{"compound": "RbK(BF4)2", "space_group": "R-3m", "method": "r2SCAN", "occupation n_2p per F atom": 5.6, "barycentre of the filled part of the F 2p band referenced to the valence band edge Ev [eV]": -1.71}
{"compound": "ZnInGa5", "space_group": "P4/mmm", "method": "r2SCAN", "occupation n_4s per Ga atom": 1.2, "mean energy of the filled gallium 4s states measured from the Fermi level [eV]": -5.67, "occupation n_4p per Ga atom": 2.0, "mean energy of the filled gallium 4p states measured from the Fermi level [eV]": -4.21}
{"compound": "orthorhombic YFeO3", "space_group": "Pnma", "method": "r2SCAN+U", "occupation n_4d per Y atom": 1.2, "barycentre of the filled part of the Y 4d band referenced to the valence band edge Ev [eV]": -3.06, "occupation n_3d per Fe atom": 5.7, "barycentre of the filled part of the Fe 3d band referenced to the valence band edge Ev [eV]": -5.45, "occupation n_2p per O atom": 5.1, "barycentre of the filled part of the O 2p band referenced to the valence band edge Ev [eV]": -2.48}
{"compound": "Sc3Mn4Ge4", "space_group": "Immm", "method": "r2SCAN", "occupation n_3d per Sc atom": 1.9, "mean energy of the filled scandium 3d states measured from the Fermi level [eV]": -1.99, "occupation n_3d per Mn atom": 5.7, "mean energy of the filled manganese 3d states measured from the Fermi level [eV]": -2.97, "occupation n_4s per Ge atom": 1.4, "mean energy of the filled germanium 4s states measured from the Fermi level [eV]": -9.23}
{"compound": "PuIBr", "space_group": "C2/m", "method": "r2SCAN+rVV10", "occupation n_6d per Pu atom": 1.9, "occupation n_5f per Pu atom": 5.6, "mean energy of the filled plutonium 5f states measured from the Fermi level [eV]": -1.04, "occupation n_5p per I atom": 5.0, "mean energy of the filled iodine 5p states measured from the Fermi level [eV]": -4.19, "occupation n_4p per Br atom": 5.2}
{"compound": "Pr2Ni2I", "space_group": "Cmcm", "method": "r2SCAN+rVV10", "occupation n_5d per Pr atom": 2.3, "mean energy of the filled praseodymium 5d states measured from the Fermi level [eV]": -2.37, "occupation n_3d per Ni atom": 8.8, "mean energy of the filled nickel 3d states measured from the Fermi level [eV]": -2.10, "occupation n_5p per I atom": 5.2, "mean energy of the filled iodine 5p states measured from the Fermi level [eV]": -5.07}
{"compound": "NpRh3", "space_group": "Pm-3m", "method": "r2SCAN", "occupation n_6d per Np atom": 2.8, "mean energy of the filled neptunium 6d states measured from the Fermi level [eV]": -3.21, "occupation n_5f per Np atom": 3.9, "mean energy of the filled neptunium 5f states measured from the Fermi level [eV]": -1.10, "occupation n_4d per Rh atom": 8.1, "mean energy of the filled rhodium 4d states measured from the Fermi level [eV]": -2.65}
{"compound": "Y3Mg3CuZnGa", "space_group": "P-6", "method": "r2SCAN", "occupation n_4d per Y atom": 2.4, "mean energy of the filled yttrium 4d states measured from the Fermi level [eV]": -1.37, "occupation n_3d per Cu atom": 9.8, "mean energy of the filled copper 3d states measured from the Fermi level [eV]": -3.03, "occupation n_3d per Zn atom": 9.9, "mean energy of the filled zinc 3d states measured from the Fermi level [eV]": -7.04}
{"compound": "Y5S4", "space_group": "R-3m", "method": "r2SCAN", "occupation n_4d per Y atom": 2.1, "occupation n_3p per S atom": 4.6, "mean energy of the filled sulfur 3p states measured from the Fermi level [eV]": -5.51}
{"compound": "BiIn2GaS6", "space_group": "C2/c", "method": "r2SCAN+rVV10", "occupation n_4s per Ga atom": 1.0, "barycentre of the filled part of the Ga 4s band referenced to the valence band edge Ev [eV]": -7.59, "occupation n_4p per Ga atom": 1.7, "occupation n_3p per S atom": 4.6, "barycentre of the filled part of the S 3p band referenced to the valence band edge Ev [eV]": -2.32}
{"compound": "Y4C2SeS", "space_group": "P-6m2", "method": "r2SCAN", "occupation n_4d per Y atom": 1.8, "occupation n_2p per C atom": 3.4, "barycentre of the filled part of the C 2p band referenced to the valence band edge Ev [eV]": -1.09, "occupation n_4p per Se atom": 4.7, "barycentre of the filled part of the Se 4p band referenced to the valence band edge Ev [eV]": -3.09, "occupation n_3p per S atom": 4.8}
{"compound": "K2Tl3GaBr6", "space_group": "C2/m", "method": "r2SCAN+rVV10", "occupation n_3p per K atom": 6.0, "barycentre of the filled part of the K 3p band referenced to the valence band edge Ev [eV]": -12.84, "occupation n_6s per Tl atom": 1.9, "barycentre of the filled part of the Tl 6s band referenced to the valence band edge Ev [eV]": -3.98, "occupation n_6p per Tl atom": 0.8, "occupation n_4s per Ga atom": 1.9}
{"compound": "Sc2Ru5P3", "space_group": "Cmc21", "method": "r2SCAN", "occupation n_3d per Sc atom": 1.9, "mean energy of the filled scandium 3d states measured from the Fermi level [eV]": -2.46, "occupation n_4d per Ru atom": 7.4, "mean energy of the filled ruthenium 4d states measured from the Fermi level [eV]": -2.76, "occupation n_3p per P atom": 3.4, "mean energy of the filled phosphorus 3p states measured from the Fermi level [eV]": -5.26}
{"compound": "ScCr2HfS6", "space_group": "R3", "method": "r2SCAN", "occupation n_3d per Sc atom": 1.6, "occupation n_3d per Cr atom": 4.7, "mean energy of the filled chromium 3d states measured from the Fermi level [eV]": -2.93, "occupation n_5d per Hf atom": 2.6, "occupation n_3p per S atom": 4.7, "mean energy of the filled sulfur 3p states measured from the Fermi level [eV]": -4.01}
{"compound": "MgAu3Ge", "space_group": "P-1", "method": "r2SCAN", "occupation n_5d per Au atom": 9.7, "mean energy of the filled gold 5d states measured from the Fermi level [eV]": -4.93, "occupation n_4s per Ge atom": 1.8, "mean energy of the filled germanium 4s states measured from the Fermi level [eV]": -8.41, "occupation n_4p per Ge atom": 3.1, "mean energy of the filled germanium 4p states measured from the Fermi level [eV]": -4.18}
{"compound": "RbCeCdTe3", "space_group": "Cmcm", "method": "r2SCAN+rVV10", "occupation n_4p per Rb atom": 6.0, "barycentre of the filled part of the Rb 4p band referenced to the valence band edge Ev [eV]": -11.60, "occupation n_5d per Ce atom": 1.9, "occupation n_4f per Ce atom": 1.3, "barycentre of the filled part of the Ce 4f band referenced to the valence band edge Ev [eV]": -0.16, "occupation n_4d per Cd atom": 10}
{"compound": "Ba2CoRuO6", "space_group": "I4/mmm", "method": "r2SCAN+U", "occupation n_2p per O atom": 5.1, "mean energy of the filled oxygen 2p states measured from the Fermi level [eV]": -2.77}
{"compound": "La3SnC", "space_group": "P-1", "method": "r2SCAN", "occupation n_5p per Sn atom": 3.0, "mean energy of the filled tin 5p states measured from the Fermi level [eV]": -1.59, "occupation n_2p per C atom": 2.9, "mean energy of the filled carbon 2p states measured from the Fermi level [eV]": -3.71}
{"compound": "SnTa2O6", "space_group": "C2/c", "method": "r2SCAN", "occupation n_2p per O atom": 4.9, "barycentre of the filled part of the O 2p band referenced to the valence band edge Ev [eV]": -3.84}
{"compound": "HgCrIrO6", "space_group": "C2", "method": "r2SCAN", "occupation n_2p per O atom": 4.8, "mean energy of the filled oxygen 2p states measured from the Fermi level [eV]": -3.93}
{"compound": "Y3Mg3CuAuZn", "space_group": "P-6", "method": "r2SCAN", "occupation n_3d per Zn atom": 9.9, "mean energy of the filled zinc 3d states measured from the Fermi level [eV]": -7.17}
{"compound": "Sc4SiPTe2", "space_group": "P2/m", "method": "r2SCAN", "occupation n_5s per Te atom": 1.7, "mean energy of the filled tellurium 5s states measured from the Fermi level [eV]": -12.18, "occupation n_5p per Te atom": 4.7, "mean energy of the filled tellurium 5p states measured from the Fermi level [eV]": -3.79}
{"compound": "Mg14CrBi", "space_group": "Amm2", "method": "r2SCAN", "occupation n_3d per Cr atom": 5.1, "mean energy of the filled chromium 3d states measured from the Fermi level [eV]": -1.89, "occupation n_6s per Bi atom": 1.9, "mean energy of the filled bismuth 6s states measured from the Fermi level [eV]": -11.50, "occupation n_6p per Bi atom": 4.5, "mean energy of the filled bismuth 6p states measured from the Fermi level [eV]": -3.45}
{"compound": "SrRu2Si2", "space_group": "Fddd", "method": "r2SCAN", "occupation n_4d per Ru atom": 7.7, "mean energy of the filled ruthenium 4d states measured from the Fermi level [eV]": -2.40, "occupation n_3p per Si atom": 2.8, "mean energy of the filled silicon 3p states measured from the Fermi level [eV]": -3.17}
{"compound": "β-La2WO6", "method": "r2SCAN", "occupation n_2p per O atom": 4.8, "barycentre of the filled part of the O 2p band referenced to the valence band edge Ev [eV]": -1.95}
{"compound": "Sr2MgRh4As3", "space_group": "P-4m2", "method": "r2SCAN", "occupation n_4d per Rh atom": 8.6, "mean energy of the filled rhodium 4d states measured from the Fermi level [eV]": -2.55, "occupation n_4s per As atom": 1.6, "mean energy of the filled arsenic 4s states measured from the Fermi level [eV]": -11.82, "occupation n_4p per As atom": 3.8, "mean energy of the filled arsenic 4p states measured from the Fermi level [eV]": -4.11}
{"compound": "Ba6Au2NS", "space_group": "P21/c", "method": "r2SCAN+rVV10", "occupation n_3p per S atom": 5.3, "mean energy of the filled sulfur 3p states measured from the Fermi level [eV]": -3.40}
{"compound": "Sr4ZnTi3O12", "space_group": "Im-3m", "method": "r2SCAN", "occupation n_3d per Zn atom": 9.8, "mean energy of the filled zinc 3d states measured from the Fermi level [eV]": -5.05, "occupation n_3d per Ti atom": 2.0, "mean energy of the filled titanium 3d states measured from the Fermi level [eV]": -3.21, "occupation n_2p per O atom": 5.0, "mean energy of the filled oxygen 2p states measured from the Fermi level [eV]": -2.12}
{"compound": "Ca2MnVO6", "space_group": "P21/m", "method": "r2SCAN+U", "occupation n_3d per Mn atom": 4.9, "barycentre of the filled part of the Mn 3d band referenced to the valence band edge Ev [eV]": -3.71, "occupation n_3d per V atom": 2.8, "barycentre of the filled part of the V 3d band referenced to the valence band edge Ev [eV]": -4.55, "occupation n_2p per O atom": 5.1, "barycentre of the filled part of the O 2p band referenced to the valence band edge Ev [eV]": -3.16}
{"compound": "K2Mn2CrO6", "space_group": "C2", "method": "r2SCAN+U", "occupation n_3p per K atom": 5.9, "barycentre of the filled part of the K 3p band referenced to the valence band edge Ev [eV]": -13.65, "occupation n_3d per Mn atom": 4.9, "barycentre of the filled part of the Mn 3d band referenced to the valence band edge Ev [eV]": -4.34, "occupation n_3d per Cr atom": 4.1, "barycentre of the filled part of the Cr 3d band referenced to the valence band edge Ev [eV]": -2.50}
{"compound": "CeHf3N4", "space_group": "R-3m", "method": "r2SCAN", "occupation n_5d per Ce atom": 2.0, "mean energy of the filled cerium 5d states measured from the Fermi level [eV]": -3.03, "occupation n_4f per Ce atom": 1.1, "mean energy of the filled cerium 4f states measured from the Fermi level [eV]": -1.06, "occupation n_5d per Hf atom": 2.3, "mean energy of the filled hafnium 5d states measured from the Fermi level [eV]": -4.73}
{"compound": "Sr5InGa5", "space_group": "P-6m2", "method": "r2SCAN", "occupation n_4p per Ga atom": 2.5, "mean energy of the filled gallium 4p states measured from the Fermi level [eV]": -2.52}